| Compound | Symmetry | System | Theory | Remark | Result |
|---|---|---|---|---|---|
| cubic O3Y2 | Ia-3 | Hf substituting for Y adjacent to Al substituting for Y (Hf_Y–Al_Y), most favourable atomic arrangement for each defect charge | r²SCAN | the supercell may bias an open shell's anisotropy; unreliable, as a carrier is only weakly bound; not checked against measurements | slope of the formation energy with tensile biaxial strain in the (001) plane (charge 0, minimum over orientations) 119 meV/%; slope of the formation energy with tensile biaxial strain in the (001) plane (charge 0, maximum over orientations) 147 meV/%; slope of the formation energy with tensile strain under uniaxial stress along [110] (charge 0, minimum over orientations) -15 meV/%; slope of the formation energy with tensile strain under uniaxial stress along [110] (charge 0, maximum over orientations) 111 meV/% |
| rhombohedral LaAlO3 | R-3c | Ni on Al's site, in its lowest form at each charge | HSE | rough, as the host's stress is far from linear; the supercell may bias an open shell's anisotropy; not checked against measurements | slope of the formation energy with tensile biaxial strain in the (001) plane (charge 0) -48 meV/%; slope of the formation energy with tensile strain under uniaxial stress along [100] (charge 0, minimum over orientations) -25 meV/%; slope of the formation energy with tensile strain under uniaxial stress along [100] (charge 0, maximum over orientations) 6 meV/% |